First-principles data

- bare Ru(0001) surface, band of the Si-C stretch of CH3 bonded to Si (mixed with the rock of CH3 bonded to Ru and Si; one mode per cell) at the reacting site before the step Cl* + SiMe3* → SiMe3Cl (earlier: SiMe3Cl dissociates at its bond to Cl), 1.0 nm² cell: rev-vdW-DF2 (remark: not checked against measurements) absolute IR intensity A per cell (E-field perpendicular to the surface) 1.7 km/mol
- formation of MoH(OH)Cl$_{4}$ from MoOCl$_{4}$ and H$_{2}$ via gas-phase addition: transition-state theory with Eckart tunneling on CCSD(T)//ωB97X-D3(BJ) (remark: not checked against measurements; may be far slower at low pressure; its basis overbinds saddles with such heavy atoms, so the barrier is probably too low) common logarithm of the high-pressure limiting rate coefficient in cm³ molecule⁻¹ s⁻¹ at 100 °C -40.7, common logarithm of the high-pressure limiting rate coefficient in cm³ molecule⁻¹ s⁻¹ at 200 °C -35.1, common logarithm of the high-pressure limiting rate coefficient in cm³ molecule⁻¹ s⁻¹ at 300 °C -31.1, common logarithm of the high-pressure limiting rate coefficient in cm³ molecule⁻¹ s⁻¹ at 400 °C -28.3
- an isolated pair of neutral He and V atoms, lowest electronic state found, head-on collision, by centre-of-mass energy: scalar-relativistic Hartree-Fock (remark: not checked against measurements) minimum approach distance at an energy of 1000 eV 0.2135 Å, minimum approach distance at an energy of 3000 eV 0.1108 Å
- face-centered cubic Li, (001) top surface, current along [110], single crystal with fully diffuse surfaces: r2SCAN + a Boltzmann size-effect model film resistivity ρ at t = 5 nm, T = 295 K 15.5 micro-ohm cm, film resistivity ρ at t = 10 nm, T = 295 K 12.3 micro-ohm cm, film resistivity ρ at t = 20 nm, T = 295 K 10.5 micro-ohm cm
- B adsorbed atomically on PtSi(011) with Si termination (axes b < a < c): optB88-vdW//rev-vdW-DF2 (remark: the same calculation in rev-vdW-DF2 missed its lab check) E$_{f}$ (vs. BH$_{3}$(g), H$_{2}$(g)) 0.48 eV
- TaCl$_{5}$(ads) on bare α-phase Al$_{2}$O$_{3}$(0001), coverage 0.73 per nm², intact: r2SCAN+rVV10 q$_{ads}$ (Bader, net) -0.44 e, vacuum-level change caused by the adsorbate 0.88 eV
- pristine Cu(111), O atom (bonded to C and Hf; one of 2 alike) of intact adsorbed Hf(OMe)4, coverage 1.14 per nm²: r2SCAN ΔSCF on r2SCAN+rVV10 geometries (remark: not checked against measurements; the hole is probably overscreened in this small cell; a charge-transfer final state, so the main line may lie higher) core-level O 1s binding-energy shift (relative to O bonded to C and Hf in gaseous Hf(OMe)4, after adding the adsorbate-free surface's work function) -0.79 eV, final-state (screening) part of the O 1s shift (relative to O bonded to C and Hf in gaseous Hf(OMe)4, after adding the adsorbate-free surface's work function) -1.70 eV
- intermediate for Si-O bond breaking in aqueous H$_{3}$PO$_{4}$ etching of SiO$_{2}$ (cluster model Si(OH)$_{2}$F-OSiH$_{3}$), 3 further explicit waters, etchant at 1 mol/L, associative path; at this point: adduct: ωB97M-V/SMD//B3LYP-D4 Wiberg bond index of the Si–O bond to the leaving group 0.64, central Si atomic charge (IAO) 1.92 e, IAO atomic charge on the departing O atom -1.00 e